First-principles data

PBE0-D3(BJ)//ωB97X-D3(BJ) (ωB97X-V for some structures) gives the reactant-side complex in the gas-phase protolytic ligand exchange ReCl₅ + (CH₃)₃CNH₂ → Re((CH₃)₃CNH)Cl₄ + HCl (triplet) (remark: not checked against measurements; strong spin-orbit coupling is left out) an enthalpy at 298 K relative to the separated reactants of -125.7 kJ/mol. r2SCAN-D4//ωB97X-D3(BJ) predicts that the reactant complex of the gas-phase reaction Ru(cyclo[CHCHCHCHN])(EtCp) + Si(O)(OSiH3)3 → Ru(cyclo[C(CHCH3)CHCHCHCH])(cyclo[CHCHCHCHN]) + Si(OH)(OSiH3)3 (doublet; second reactant: a molecular model of a non-bridging oxygen, which is an Si-O radical; surface modeled: silica) (remark: not checked against measurements) has an enthalpy at 298 K relative to the separated reactants of -135.6 kJ/mol. PBE0-D3(BJ)//ωB97X-D3(BJ) gives the reactant complex of the gas-phase ligand exchange AlH(CH3)2 + Si(CH3)3(N(CH3)2) → Al(N(CH3)2)(CH3)2 + SiH(CH3)3 (singlet) (remark: not checked against measurements) an enthalpy at 298 K relative to the separated reactants of -107.5 kJ/mol. PW6B95-D3(BJ)//ωB97X-D3(BJ) gives the pre-reactive complex for gas-phase ligand exchange between GaH₂F and BH₃ to form GaH₃ and BH₂F (singlet) (remark: not checked against measurements) an enthalpy at 298 K relative to the separated reactants of -131.2 kJ/mol. r2SCAN-D4//ωB97X-D3(BJ) predicts that the reactant complex of the gas-phase oxidative addition Cu(acac) + H2O → CuH(acac)(OH) (singlet; acac: acetylacetonate) (remark: not checked against measurements) has an enthalpy at 298 K relative to the separated reactants of -75.6 kJ/mol. ωB97M-V//ωB97X-D3(BJ) gives the product complex of the gas-phase ligand exchange Rh(C2H4)2(acac) + SiH2Cl2 → Rh(C2H4)2Cl + SiH2ClOC(CH3)(CHC(CH3)(O)) (singlet; acac: acetylacetonate) (remark: not checked against measurements) an enthalpy at 298 K relative to the separated reactants of -38.2 kJ/mol. ωB97M-V//ωB97X-D3(BJ) gives the reactant complex of the gas-phase protolysis GeCl(OH)3 + H2O → Ge(OH)4 + HCl (singlet) (remark: not checked against measurements) an enthalpy at 298 K relative to the separated reactants of -32.1 kJ/mol. PW6B95-D3(BJ)//ωB97X-D3(BJ) predicts that an intermediate of the gas-phase ligand exchange Ta(CH3O)5 + SiH3N(CH3)2 → Ta(N(CH3)2)(CH3O)4 + SiH3OCH3 (singlet, with both the old and the new bonds) (remark: not checked against measurements) has an enthalpy at 298 K relative to the separated reactants of -65.7 kJ/mol. r2SCAN-D4//ωB97X-D3(BJ) gives the reactant complex (RC) of the protolysis HfFI₃(g) + HF(g) → HfF₂I₂(g) + HI(g) (singlet) (remark: not checked against measurements) an enthalpy at 298 K relative to the separated reactants of -32.5 kJ/mol. r2SCAN-D4//ωB97X-D3(BJ) gives the product complex of the gas-phase protolysis Ru(CH3)Cp(CO)2 + HI → Ru(CH3)I(CO)2 + CpH (singlet) (remark: not checked against measurements) an enthalpy at 298 K relative to the separated reactants of 9.6 kJ/mol. r2SCAN-D4//ωB97X-D3(BJ) predicts that the product complex of the gas-phase protolysis WH2Cp2 + PH3 → WH2(PH2)Cp + CpH (singlet) (remark: not checked against measurements) has an enthalpy at 298 K relative to the separated reactants of 33.2 kJ/mol. ωB97M-V//ωB97X-D3(BJ) predicts that an intermediate complex in the ligand exchange BBr₃ + BCl₃ → BBr₂Cl + BBrCl₂ in the gas phase (singlet, with both the old and the new bonds) (remark: not checked against measurements) has an enthalpy at 298 K relative to the separated reactants of 57.4 kJ/mol. r2SCAN-D4//ωB97X-D3(BJ) predicts that the product complex for the gas-phase protonolysis reaction MoH(O)₂I + H₂ → MoH₂(O)₂ + HI (singlet) (remark: not checked against measurements) has an enthalpy at 298 K relative to the separated reactants of 101.4 kJ/mol. ωB97M-V//ωB97X-D3(BJ) gives the reactant complex of the gas-phase abstraction Ti(CH3)2Cp2 + OH → Ti(CH2)(CH3)Cp2 + H2O (doublet) (remark: not checked against measurements) an enthalpy at 298 K relative to the separated reactants of -10.8 kJ/mol. PW6B95-D3(BJ)//ωB97X-D3(BJ) gives an intermediate complex in the ligand exchange Ta(CH₃)F₄ + Al(CH₃)₃ → Ta(CH₃)₂F₃ + Al(CH₃)₂F in the gas phase (singlet, with both the old and the new bonds) (remark: not checked against measurements) an enthalpy at 298 K relative to the separated reactants of -86.5 kJ/mol. PW6B95-D3(BJ)//ωB97X-D3(BJ) predicts that the reactant complex (RC) of the protolysis NbClF₄(g) + HCl(g) → NbCl₂F₃(g) + HF(g) (singlet) (remark: not checked against measurements) has an enthalpy at 298 K relative to the separated reactants of -21.8 kJ/mol. ωB97M-V//ωB97X-D3(BJ) gives the product complex of the gas-phase protolysis Rh(Me-amd)(CO)2 + HBr → RhBr(CO)2 + HMe-amd (singlet; HMe-amd: N,N'-dimethylacetamidine, Me-amd: N,N'-dimethylacetamidinate) (remark: not checked against measurements) an enthalpy at 298 K relative to the separated reactants of -154.7 kJ/mol. ωB97M-V//ωB97X-D3(BJ) gives the product complex of the gas-phase ligand exchange Nb(CH3)3F2 + Al(CH3)3 → Nb(CH3)4F + Al(CH3)2F (singlet) (remark: not checked against measurements) an enthalpy at 298 K relative to the separated reactants of -85.9 kJ/mol. r2SCAN-D4//ωB97X-D3(BJ) predicts that the product complex of the gas-phase ligand exchange RhH2Cl + SiH4 → RhH3 + SiH3Cl (singlet) (remark: not checked against measurements) has an enthalpy at 298 K relative to the separated reactants of -171.9 kJ/mol. PW6B95-D3(BJ)//ωB97X-D3(BJ) predicts that the CoH(CO)₃···Si(CH₂CHCH₂)(CH₃)₃ product complex formed by gas-phase ligand exchange between Co(CH₂CHCH₂)(CO)₃ and SiH(CH₃)₃ (singlet) (remark: not checked against measurements) has an enthalpy at 298 K relative to the separated reactants of -19.8 kJ/mol. PBE0-D3(BJ)//ωB97X-D3(BJ) predicts that the reactant complex of the gas-phase protolysis Ta(CH3O)2F3 + CH3OH → Ta(CH3O)3F2 + HF (singlet) (remark: not checked against measurements) has an enthalpy at 298 K relative to the separated reactants of -81.7 kJ/mol. PW6B95-D3(BJ)//ωB97X-D3(BJ) predicts that the gas-phase IrCl₃·N₂O reactant complex for oxygen transfer giving IrOCl₃ + N₂ (triplet) (remark: not checked against measurements; strong spin-orbit coupling is left out) has an enthalpy at 298 K relative to the separated reactants of -33.2 kJ/mol. PBE0-D3(BJ)//ωB97X-D3(BJ) gives the pre-reactive complex of CH₃CH(CH₃)OH and Co(acac)2 on the gas-phase protolysis path eliminating acacH to give Co(CH₃CH(CH₃)O)(acac) (quartet; Hacac: acetylacetone (enol), acac: acetylacetonate) (remark: not checked against measurements) an enthalpy at 298 K relative to the separated reactants of -26.6 kJ/mol. ωB97M-V//ωB97X-D3(BJ) gives the product complex of the gas-phase oxygen transfer NbHCp2 + N2O → NbH(O)Cp2 + N2 (triplet) (remark: not checked against measurements) an enthalpy at 298 K relative to the separated reactants of -172.6 kJ/mol. PBE0-D3(BJ)//ωB97X-D3(BJ) gives the reactant complex of the gas-phase protolysis Ta(CH3)3Cl2 + HCOOH → Ta(HCOO)(CH3)2Cl2 + CH4 (singlet) (remark: not checked against measurements) an enthalpy at 298 K relative to the separated reactants of -32.6 kJ/mol. ωB97M-V//ωB97X-D3(BJ) predicts that the precursor complex for gas-phase protolysis, Sc(N(CH₃)₂)3 + N₂H₄ → Sc(N(CH₃)₂)2(NH₂NH) + HN(CH₃)₂ (singlet) (remark: not checked against measurements) has an enthalpy at 298 K relative to the separated reactants of -113.3 kJ/mol. PW6B95-D3(BJ)//ωB97X-D3(BJ) predicts that the reactant complex of the gas-phase ligand exchange HfH2Cl2 + AlH3 → HfH3Cl + AlH2Cl (singlet) (remark: not checked against measurements) has an enthalpy at 298 K relative to the separated reactants of -179.1 kJ/mol. PBE0-D3(BJ)//ωB97X-D3(BJ) gives the product adduct of the vapor-phase abstraction step RuCl₄ + CH₃ → RuCl₃ + CH₃Cl (doublet) (remark: not checked against measurements; a ground state's spin is unsure) an enthalpy at 298 K relative to the separated reactants of -127.7 kJ/mol. ωB97M-V//ωB97X-D3(BJ) predicts that the Nb(C₂H₅)(CH₃)₃Cl···Zn(C₂H₅)Cl product complex formed by gas-phase ligand exchange between Nb(CH₃)₃Cl₂ and Zn(C₂H₅)₂ (singlet) (remark: not checked against measurements) has an enthalpy at 298 K relative to the separated reactants of -38.2 kJ/mol. PW6B95-D3(BJ)//ωB97X-D3(BJ) gives the reactant complex of the gas-phase abstraction Ni(tmeda)Cl2 + O → Ni(CH3N(CH2)CH2CH2N(CH3)CH3)Cl2 + OH (triplet; tmeda: tetramethylethylenediamine) (remark: not checked against measurements; spin-contaminated) an enthalpy at 298 K relative to the separated reactants of -84.4 kJ/mol. PW6B95-D3(BJ)//ωB97X-D3(BJ) predicts that the reactant complex of the gas-phase protolysis Rh(hfac)(CO)2 + N2H4 → Rh(NH2NH)(CO)2 + Hhfac (singlet; Hhfac: hexafluoroacetylacetone (enol), hfac: hexafluoroacetylacetonate) (remark: not checked against measurements) has an enthalpy at 298 K relative to the separated reactants of -27.4 kJ/mol. r2SCAN-D4//ωB97X-D3(BJ) gives an intermediate of the gas-phase ligand exchange Sc(N(CH3)2)3 + AlCl3 → Sc(N(CH3)2)2Cl + Al(N(CH3)2)Cl2 (singlet, with both the old and the new bonds) (remark: not checked against measurements) an enthalpy at 298 K relative to the separated reactants of -268.5 kJ/mol.